First-principles data

SOGGA run on ZrTiRu (space group I4mm) finished: DOS within ~0.2 eV of E_F = 0.915 states/eV per atom, mean Fermi velocity ⟨v_F⟩ = 3.084 10⁵ m/s
TM run on NiAsTe (space group Pmn21), using the NiAsSe cell parameters finished: DOS within ~0.2 eV of E_F = 0.467 states/eV per atom
r²SCAN run on MgLa3Y2 (space group P4/mmm), +1.5% axial strain in the [110] direction (remark: doubtful: it relaxed to a cell whose proportions differ from the given one's by over 8%) finished: DOS within ~0.2 eV of E_F = 1.399 states/eV per atom, ΔE vs. the undeformed cell = 0.387 meV per atom, axial stress under uniaxial loading (tensile positive) = 0.368 GPa
WC run on Fe2C (space group I4/mcm), on the lattice of Fe2B finished: DOS within ~0.2 eV of E_F = 0.768 states/eV per atom, spin polarization near the Fermi level = -37.37 %, largest on-site spin moment = 1.998 Bohr magnetons
LDA run on TiSTe (space group P-3m1) finished: DOS within ~0.2 eV of E_F = 0.560 states/eV per atom
r²SCAN run on Si3C2Ge (space group I-4m2), +3% biaxial strain in the (100) plane finished: DOS within ~0.2 eV of E_F = 0.131 states/eV per atom, directionally averaged bare plasma frequency = 4.197 eV, directionally averaged resistivity–mean free path product = 26.62 10⁻¹⁶ Ω m², mean biaxial stress (tension positive) = 6.490 GPa
GGA-PBEsol run on Nb2CSi (space group Pmm2) finished: DOS within ~0.2 eV of E_F = 0.623 states/eV per atom, mean Fermi velocity ⟨v_F⟩ = 2.608 10⁵ m/s, G_VRH = 59.83 GPa, Hill Young's modulus E_H = 162.6 GPa, directionally averaged bare plasma frequency = 3.131 eV, directionally averaged resistivity–mean free path product = 18.11 10⁻¹⁶ Ω m²
r²SCAN run on Ba4LiZn (space group P4/mmm) finished: DOS within ~0.2 eV of E_F = 1.176 states/eV per atom, directionally averaged bare plasma frequency = 2.434 eV, ħω_p,ab = 2.571 eV, c-axis unscreened plasma energy = 2.135 eV, directionally averaged resistivity–mean free path product = 28.91 10⁻¹⁶ Ω m², product of resistivity and electron mean free path in the ab plane = 24.63 10⁻¹⁶ Ω m²
r²SCAN run on LaIrP (space group I41md) finished: DOS within ~0.2 eV of E_F = 0.574 states/eV per atom, directionally averaged bare plasma frequency = 3.190 eV, ħω_p,ab = 3.333 eV, c-axis unscreened plasma energy = 2.884 eV, directionally averaged resistivity–mean free path product = 19.64 10⁻¹⁶ Ω m², product of resistivity and electron mean free path in the ab plane = 17.74 10⁻¹⁶ Ω m²
LDA run on InGa2NAs2 (space group Imm2), under +3.38% shear between [100] and [001] finished: DOS within ~0.2 eV of E_F = 0.085 states/eV per atom
r²SCAN run on Ag4Al3 (space group Immm), -1% biaxial strain in the (001) plane finished: DOS within ~0.2 eV of E_F = 0.231 states/eV per atom, ΔE vs. the undeformed cell = 1.671 meV per atom, mean biaxial stress (tension positive) = -1.621 GPa
mBEEF run on VWPt6 (space group P-6m2) finished: DOS within ~0.2 eV of E_F = 0.583 states/eV per atom